Simulation summary

DFT (PBEsol) gives neutral antisite chromium on the tellurium sublattice (site 2 of 4) in a sheet of VCr2SeSTe4 (27-atom cell) (remark: not the ground state; doubtful) a height between the outermost atoms of 3.895 Å, a mean outward shift of the defect site's first shell of neighbours of 0.065 Å and a largest shift of a host atom of 0.198 Å.
DFT (PBEsol) predicts that a neutral tellurium monovacancy in a sheet of WSeTe (36-atom cell) has a height between the outermost atoms of 3.796 Å, a mean outward shift of the defect site's first shell of neighbours of -0.073 Å and a largest shift of a host atom of 0.225 Å.
DFT (PBEsol) gives a neutral selenium monovacancy in a sheet of GeSSe (under -1% of biaxial strain in its plane, 36-atom cell) a height between the outermost atoms of 3.051 Å, a mean outward shift of the defect site's first shell of neighbours of 0.255 Å and a largest shift of a host atom of 0.257 Å.
DFT (PBE) predicts that a niobium atom occupying a tantalum lattice site in a sheet of TaMoSe4 (25% Nb) has a height between the outermost atoms of 3.366 Å, a mean distance from the doped site to its 6 nearest neighbours of 2.597 Å and a change in area per atom of -0.033 %.
DFT (PBEsol) predicts that a phosphorus atom occupying a selenium lattice site in a sheet of MoSe2 (4.17% P) has a height between the outermost atoms of 3.385 Å, a mean distance from the doped site to its 3 nearest neighbours of 2.406 Å and a change in area per atom of -0.155 %.
DFT (PBE) gives Br substituting for Se (next to 1 Hf and 2 Nb) in a sheet of HfNbSe4 (6.25% Br) (remark: doubtful: the cells may differ in a second way, such as a distortion that only some of them made, so their differences needn't come from the stated change) a height between the outermost atoms of 3.387 Å, a mean distance from the doped site to its 3 nearest neighbours of 2.861 Å and a change in area per atom of 0.560 %.
DFT (PBEsol) gives a neutral selenium monovacancy (site 2 of 3) in a sheet of GaSe (36-atom cell) a height between the outermost atoms of 5.416 Å, a mean outward shift of the defect site's first shell of neighbours of -0.262 Å and a largest shift of a host atom of 0.453 Å.
DFT (PBEsol) predicts that a tungsten atom occupying a tantalum lattice site in a sheet of Ta2PdS6 (16.7% W) has a height between the outermost atoms of 3.665 Å, a mean distance from the doped site to its 7 nearest neighbours of 2.445 Å and a change in area per atom of -0.793 %.